Simulation summary

crystal & symmetry & case & theory & density of states within about 0.2 eV of the Fermi level [states/eV per atom] \\
\hline
Zr$_3$CN & R$\bar{3}$ & (0001) surface plane, 21.1 Å film & DFT-LDA & 0.702 \\
PdAu & P$\bar{6}$m2 & (11$\bar{2}$0) surface plane, 7.0 Å film & GGA-PBE & 0.890 \\
θ-tantalum(III) nitride & - & (11$\bar{2}$0) surface plane, 7.3 Å film & rev-vdW-DF2 & 0.534 \\
AlCu & P4/mmm & (110) surface, 7.9 Å film & GGA-PBEsol & 0.351 \\